ordered GeS$_{0.5}$Se$_{0.5}$, sheet, strained +1% along both in-plane axes
functional: optB88-vdW
ionization potential (IP): 5.03 eV

ScBiSTe$_{2}$, sheet, strained +1% along both in-plane axes
functional: HSE06 hybrid DFT
remark: doubtful
ionization potential (IP): 6.39 eV

PtSn$_{2}$S$_{4}$Se$_{2}$, sheet, strained -0.8% along both in-plane axes
functional: HSE06@PBE
ionization potential (IP): 6.72 eV

InGaSe2, sheet
functional: GGA-PBE
remark: doubtful
ionization potential (IP): 5.84 eV

P$_{2}$O$_{3}$, sheet
functional: PBEsol+D3(BJ)
ionization potential (IP): 6.36 eV

GeTe, sheet, -0.5% biaxial strain in its plane
functional: r2SCAN meta-GGA
ionization potential (IP): 4.25 eV

Cu2MnBr6, sheet
functional: DFT-LDA
ionization potential (IP): 5.98 eV

Bi4SSe5, sheet
functional: GGA-PBEsol
ionization potential (IP): 5.90 eV

PbSnSSe, sheet, strained -0.75% along both in-plane axes
functional: DFT-LDA
remark: doubtful
ionization potential (IP): 4.76 eV

WS$_{2}$, sheet
functional: PBEsol+SOC
ionization potential (IP): 5.50 eV

PbO, sheet
functional: HSE06 hybrid DFT
ionization potential (IP): 5.26 eV

BSb, sheet
functional: GGA-PBE
ionization potential (IP): 4.50 eV

HfSe$_{2}$, sheet
functional: LAK
ionization potential (IP): 6.08 eV

Hf$_{2}$N$_{2}$ClBr, sheet
functional: GGA-PBEsol
remark: doubtful
ionization potential (IP): 6.31 eV

Sb$_{2}$Te$_{3}$, sheet, strained +0.5% along both in-plane axes
functional: DFT-LDA
ionization potential (IP): 5.15 eV

BiSbTe$_{3}$, sheet
functional: DFT-LDA
ionization potential (IP): 5.31 eV

SnTiF$_{8}$, sheet, strained +1% along both in-plane axes
functional: GGA-PBE
ionization potential (IP): 10.71 eV

ZrHfN$_{2}$Br$_{2}$, sheet, +3% in-plane uniaxial strain perpendicular to the shortest lattice vector
functional: r2SCAN meta-GGA
remark: doubtful
ionization potential (IP): 6.53 eV

PtTe$_{2}$, sheet
functional: GGA-PBE
ionization potential (IP): 4.76 eV

NiMgCl$_{4}$, sheet
functional: r2SCAN+rVV10
ionization potential (IP): 7.61 eV

ordered GaSe$_{0.5}$S$_{0.5}$, sheet
functional: GGA-PBEsol
remark: doubtful
ionization potential (IP): 6.21 eV

Sc$_{3}$BiSe$_{2}$Te$_{4}$, sheet
functional: DFT-LDA
remark: doubtful
ionization potential (IP): 5.94 eV

PbFI, sheet, strained -1.5% along both in-plane axes
functional: r2SCAN meta-GGA
ionization potential (IP): 6.80 eV

SnHfN$_{2}$Cl$_{2}$, sheet
functional: GGA-PBE
remark: doubtful
ionization potential (IP): 7.02 eV

PbS, sheet
functional: HSE06@PBE
ionization potential (IP): 4.70 eV

ordered In$_{0.75}$Ga$_{0.25}$S, sheet
functional: GGA-PBE
remark: doubtful
ionization potential (IP): 6.37 eV

GaLiSSe, sheet, in the unit cell of InGaSSe
functional: r2SCAN+D3(BJ)
remark: doubtful
ionization potential (IP): 3.61 eV

Sn2S3Se, sheet, +1% biaxial strain in its plane
functional: rSCAN
remark: doubtful
ionization potential (IP): 6.68 eV

BiSb$_{3}$Se$_{3}$Te$_{3}$, sheet, +2% in-plane uniaxial strain perpendicular to the shortest lattice vector
functional: DFT-LDA
remark: doubtful
ionization potential (IP): 5.74 eV

ordered SiAs$_{0.5}$P$_{0.5}$, sheet
functional: HSE06 hybrid DFT
remark: doubtful
ionization potential (IP): 6.18 eV

In$_{2}$S$_{3}$, sheet, in the unit cell of Sb$_{2}$S$_{3}$
functional: HSEsol
ionization potential (IP): 6.55 eV

Sc$_{2}$SeTe$_{2}$, sheet, +2% in-plane uniaxial strain perpendicular to the shortest lattice vector
functional: HSE06 hybrid DFT
ionization potential (IP): 5.77 eV